{"compound": "AlB2P2As", "space_group": "I-4m2", "system": "+1.5% uniaxial strain along [001]", "method": "WC", "strain-induced change in total energy [meV per atom]": 2.111, "uniaxial stress (tension positive) [GPa]": 3.180}
{"compound": "rock-salt HfN", "space_group": "Fm-3m", "system": "+2% biaxial strain in the (001) plane", "method": "SevenNet-0 (machine-learned potential)", "strain-induced change in total energy [meV per atom]": 14.07, "average in-plane stress (tensile positive) [GPa]": 9.254}
{"compound": "HfSiC2", "space_group": "R3m", "system": "-0.5% biaxial strain in the (0001) plane", "method": "DFT-LDA", "strain-induced change in total energy [meV per atom]": 0.726, "average in-plane stress (tensile positive) [GPa]": -1.790}
{"compound": "SiC", "space_group": "#156", "system": "+1.5% (0001) biaxial strain, out-of-plane dimension fixed", "method": "GFN1-xTB (tight binding)", "strain-induced change in total energy [meV per atom]": 7.828, "average in-plane stress (tensile positive) [GPa]": 7.024}
{"compound": "antifluorite Li2O", "system": "+0.75% shear deformation between [001] and [110]", "method": "PET-OMat-S (machine-learned potential)", "strain-induced change in total energy [meV per atom]": 0.078, "tangential stress [GPa]": 0.425}
{"compound": "zinc-blende InP", "space_group": "F-43m", "system": "+2% uniaxial strain along [111], other dimensions held", "method": "LAK", "strain-induced change in total energy [meV per atom]": 3.653, "uniaxial stress (tension positive) [GPa]": 2.299}
{"compound": "BeCdSSe", "space_group": "#156", "system": "under biaxial strain of -2.4% in the (0001) plane", "method": "PET-OMat-S (machine-learned potential)", "strain-induced change in total energy [meV per atom]": 7.685, "average in-plane stress (tensile positive) [GPa]": -2.454}
{"compound": "MgZnSe2", "space_group": "R-3m", "system": "-3.6% uniaxial strain along [0001], other dimensions held", "method": "MACE-MPA-0 (machine-learned potential)", "strain-induced change in total energy [meV per atom]": 10.09, "uniaxial stress (tension positive) [GPa]": -4.576}
{"compound": "ordered In0.5Al0.5N", "space_group": "#166", "system": "under biaxial strain of +2% in the (0001) plane", "method": "PET-OMat-S (machine-learned potential)", "strain-induced change in total energy [meV per atom]": 12.02, "average in-plane stress (tensile positive) [GPa]": 8.628}
{"compound": "antifluorite Na2S", "space_group": "#225", "system": "under biaxial strain of +2% in the (001) plane", "method": "PET-OMAD-S (machine-learned potential)", "strain-induced change in total energy [meV per atom]": 3.200, "average in-plane stress (tensile positive) [GPa]": 1.132}
{"compound": "zinc-blende BeSe", "system": "uniaxial strain ∥ [111]: -0.75%", "method": "DFT (PBEsol)", "strain-induced change in total energy [meV per atom]": 0.497, "uniaxial stress (tension positive) [GPa]": -1.188}
{"compound": "B2NP", "space_group": "#8", "system": "uniaxial strain ∥ [010]: +0.75%", "method": "PBE+D3", "strain-induced change in total energy [meV per atom]": 0.836, "uniaxial stress (tension positive) [GPa]": 3.916}
{"compound": "wurtzite ZnS", "system": "under biaxial strain of +2% in the (0001) plane", "method": "Stillinger-Weber (force field)", "strain-induced change in total energy [meV per atom]": 4.514, "average in-plane stress (tensile positive) [GPa]": 1.869}
{"compound": "fcc Ag", "system": "under biaxial strain of -0.75% in the (001) plane", "method": "EAM (force field)", "strain-induced change in total energy [meV per atom]": 0.584, "average in-plane stress (tensile positive) [GPa]": -0.748}
{"compound": "cubic TiC", "system": "+2.4% (001) biaxial strain, out-of-plane dimension fixed", "method": "GFN1-xTB (tight binding)", "strain-induced change in total energy [meV per atom]": 21.11, "average in-plane stress (tensile positive) [GPa]": 13.21}
{"compound": "ordered Mg0.5Zn0.5O", "space_group": "#166", "system": "+4.5% (0001) biaxial strain, out-of-plane dimension fixed", "method": "PBE+D3(BJ)", "strain-induced change in total energy [meV per atom]": 45.47, "average in-plane stress (tensile positive) [GPa]": 15.03}
{"compound": "alpha-BeSO4", "system": "under biaxial strain of +1% in the (001) plane", "method": "SevenNet-l3i5 (machine-learned potential)", "strain-induced change in total energy [meV per atom]": 0.350, "average in-plane stress (tensile positive) [GPa]": 0.449}
{"compound": "β-Sn", "system": "under biaxial strain of -1% in the (001) plane", "method": "GFN1-xTB (tight binding)", "strain-induced change in total energy [meV per atom]": 3.744, "average in-plane stress (tensile positive) [GPa]": -2.782}
{"compound": "zinc-blende AlSb", "system": "uniaxial strain ∥ [110]: +3%", "method": "revPBE+D3", "strain-induced change in total energy [meV per atom]": 6.536, "uniaxial stress (tension positive) [GPa]": 2.306}
{"compound": "Cu", "space_group": "Fm-3m", "system": "+2.25% biaxial strain in the (001) plane, other dimensions held", "method": "MEAM (force field)", "strain-induced change in total energy [meV per atom]": 10.43, "average in-plane stress (tensile positive) [GPa]": 5.962}
{"compound": "LaZn", "space_group": "#221", "system": "under biaxial strain of -0.5% in the (110) plane", "method": "PET-OMat-S (machine-learned potential)", "strain-induced change in total energy [meV per atom]": 0.336, "average in-plane stress (tensile positive) [GPa]": -0.427}
{"compound": "sphalerite ZnTe", "system": "under biaxial strain of +0.8% in the (001) plane", "method": "Stillinger-Weber (force field)", "strain-induced change in total energy [meV per atom]": 0.784, "average in-plane stress (tensile positive) [GPa]": 0.557}
{"compound": "LaIn3", "space_group": "#221", "system": "uniaxially strained by +4.5% along [110], zero transverse strain", "method": "PET-OMAD-S (machine-learned potential)", "strain-induced change in total energy [meV per atom]": 12.71, "uniaxial stress (tension positive) [GPa]": 3.225}
{"compound": "α-Ta2C", "system": "under biaxial strain of -3.6% in the (0001) plane", "method": "PET-MAD-S 1.6 (machine-learned potential)", "strain-induced change in total energy [meV per atom]": 52.36, "average in-plane stress (tensile positive) [GPa]": -17.71}
{"compound": "Pt2Ga3", "space_group": "P-3m1", "system": "+1.5% biaxial strain in the (0001) plane", "method": "PET-MAD-S 1.6 (machine-learned potential)", "strain-induced change in total energy [meV per atom]": 3.842, "average in-plane stress (tensile positive) [GPa]": 2.473}
{"compound": "α-quartz SiO2", "space_group": "#152", "system": "under biaxial strain of +2.4% in the (0001) plane", "method": "non-SCC DFTB (tight binding)", "strain-induced change in total energy [meV per atom]": 3.165, "average in-plane stress (tensile positive) [GPa]": 1.651}
{"compound": "zinc-blende AlAs", "space_group": "#216", "system": "+1.6% (111) biaxial strain, out-of-plane dimension fixed", "method": "GFN1-xTB (tight binding)", "strain-induced change in total energy [meV per atom]": 5.012, "average in-plane stress (tensile positive) [GPa]": 2.273}
{"compound": "ZnGeN2", "space_group": "R-3m", "system": "-2.4% biaxial strain in the (0001) plane", "method": "PET-OMat-S (machine-learned potential)", "strain-induced change in total energy [meV per atom]": 18.75, "average in-plane stress (tensile positive) [GPa]": -13.34}
{"compound": "CsAu", "space_group": "#221", "system": "uniaxial strain ∥ [001]: -1.2%", "method": "MACE-MPA-0 (machine-learned potential)", "strain-induced change in total energy [meV per atom]": 0.301, "uniaxial stress (tension positive) [GPa]": -0.192}
{"compound": "wurtzite GaN", "space_group": "P63mc", "system": "+0.75% biaxial strain in the (0001) plane", "method": "DFT (PBEsol)", "strain-induced change in total energy [meV per atom]": 1.244}
{"compound": "rock-salt BaS", "system": "+1.5% (111) biaxial strain, out-of-plane dimension fixed", "method": "PET-OMat-S+D3(BJ) (machine-learned potential)", "strain-induced change in total energy [meV per atom]": 4.401, "average in-plane stress (tensile positive) [GPa]": 1.397}
{"compound": "ordered Si0.5Sn0.5", "space_group": "#186", "system": "under biaxial strain of +0.75% in the (0001) plane", "method": "DFT-LDA", "strain-induced change in total energy [meV per atom]": 1.474, "average in-plane stress (tensile positive) [GPa]": 1.188}